Simulation summary

We ran HSE06 hybrid DFT on WTeSe (P-6m2) and found that its calculated E_gap is 0.9 eV. We ran HSE06 hybrid DFT on Yb2ZnOsO6 (C2/m) and found that its calculated E_gap is 0.9 eV. When Bi6TeO12 (R-3) is calculated with GW (G0W0@r2SCAN), the calculated E_gap is 3.9 eV. We ran HSE06 hybrid DFT on Y3Zr2NbN6 (C2/m) and found that its calculated E_gap is 0.0 eV. When Ba4N12Te (R-3) is calculated with HSE06 hybrid DFT, the calculated E_gap is 0.0 eV. When Tl2Cd(TeO3)2 (C2/m) is calculated with HSE06 hybrid DFT, the calculated E_gap is 2.4 eV. We ran HSE06 hybrid DFT on Sr3In2O6 (I4/mmm) and found that its calculated E_gap is 2.2 eV. We ran HSE06 hybrid DFT on Sr3MgGe2 (Ibam) and found that its calculated E_gap is 0.9 eV. When Cs2Li3GaSe4 (Ibam) is calculated with HSE06 hybrid DFT, the calculated E_gap is 3.7 eV. We ran HSE06 hybrid DFT on RbTlS3 (P2_1) and found that its calculated E_gap is 1.8 eV. When Ca2Mg2NiAs3 (P6_3/mmc) is calculated with HSE06 hybrid DFT, the calculated E_gap is 0.0 eV. When Ba4ScIr3O12 (R-3m) is calculated with r2SCAN meta-GGA, the calculated E_gap is 0.0 eV.